Q: What does r2SCAN meta-GGA give for Pd2GeO6 (Pnnm)?
A: The field gradient Vzz (Ge) is 3.45 ×10²¹ V/m², the field gradient's asymmetry (Ge) is 0.88, the quadrupole coupling size (Ge) is 16.3 MHz and the highest NQR line (Ge) is 2.54 MHz.

Task: estimate the r2SCAN meta-GGA result for edenharterite (TlPbAs₃S₆).
Answer: gap slope with pressure -104 meV/GPa, theoretical gap slope with log volume 1.89 eV, theoretical least direct gap slope with log volume 1.79 eV and hydrostatic bulk modulus 18.2 GPa

Task: estimate the r2SCAN meta-GGA result for BaZn₃Ga₂ (C2/m).
Answer: resistivity times mean free path along worst axis 32.7 ×10⁻¹⁶ Ω m²

Q: What does r2SCAN meta-GGA give for Na₄Cd₃PaO₈ (R3̄m)?
A: The net spin moment (with spin-orbit coupling) is 0.97 μB per formula unit.

Task: estimate the r2SCAN meta-GGA result for FrZnGaF₆ (Imma).
Answer: electron effective mass 0.45 m_e

Task: estimate the r2SCAN meta-GGA result for Ca₂PdNbO₆ (P2₁/m).
Answer: formation energy -2.52 eV/atom

Q: What does r2SCAN meta-GGA give for Sr₂TiPd₃As₄ (P4̄m2)?
A: The volume is 20.2 Å³/atom.

Task: estimate the r2SCAN meta-GGA result for Sc₆C₂Sb₃ (I4/mmm).
Answer: states at the Fermi level 0.36 per eV per atom